Within DFT-r2SCAN, Ir4MgTh in No. 216 is found to have a volume of 18 Å³ per atom. Within DFT-r2SCAN, CsAgPtF6 in P312 is found to have a volume of 21 Å³ per atom. Within DFT-r2SCAN, MgCuF6 in No. 149 is found to have a volume of 11 Å³ per atom. Ag3Ge4Te8 in No. 12 was studied in r2SCAN+rVV10, where its volume equals 26 Å³ per atom. Cd2Ba2O2TeS in No. 156 was studied in r2SCAN+rVV10, where its volume equals 26 Å³ per atom. Within r2SCAN+rVV10, Ni2AsSe2 in No. 194 is found to have a volume of 17 Å³ per atom. Within DFT-r2SCAN, Rb3Ho(PO4)2 in P-3m1 is found to have a volume of 16 Å³ per atom. Eu2Sr2Sb2O in No. 139 was studied in r2SCAN+rVV10, where its volume equals 29 Å³ per atom. Within DFT-r2SCAN, Cr2W5V5 in No. 12 is found to have a volume of 14 Å³ per atom. Within r2SCAN+rVV10, AgBr3 in No. 166 is found to have a volume of 30 Å³ per atom. Au4NbTi in No. 123 was studied in DFT-r2SCAN, where its volume equals 17 Å³ per atom. Sn3InPd in No. 12 was studied in DFT-r2SCAN, where its volume equals 25 Å³ per atom. Sn4In6Sr in No. 187 was studied in DFT-r2SCAN, where its volume equals 29 Å³ per atom. Within DFT-r2SCAN, AuPtSr2 in No. 11 is found to have a volume of 28 Å³ per atom. Within DFT-r2SCAN, cubic perovskite YbRbF3 is found to have a volume of 19 Å³ per atom. Cs2SiSeS2 in No. 12 was studied in r2SCAN+rVV10, where its volume equals 34 Å³ per atom.